compound  space group  case  theory  remark  result
Ba4Sn3O10  I4/mmm  Ba vacancy, site 4e at 0 0 0.3  r2SCAN with HSE06 band edges  further charges may be stable  number of unpaired electrons in the +2 charge state 0.00; number of unpaired electrons in the -1 charge state 1; number of unpaired electrons in the -2 charge state 0.00
cubic Ti-Ni-Cu-In compound TiNiCuIn  #216  (110) face, top layer TiNiCuIn, then TiNiCuIn  r²SCAN  -  direction-averaged surface stress (tensile positive) 2.3 N/m
HfZrO4  Pc  vacancy of O next to a vacancy of Zr, an ordered alloy  PBE0  the host may rearrange around v_O–v_Zr(+1); the host may rearrange around v_O–v_Zr(0)  (0/+) level relative to the valence band maximum 1.74 eV
monoclinic Sc3Te4 (scandium telluride)  #12  (100) face, top layer half a layer of Sc, then Te, Te, Sc and Sc  r2SCAN+rVV10  -  outward shift δz of outer Sc atoms with respect to mid-slab -0.45 Å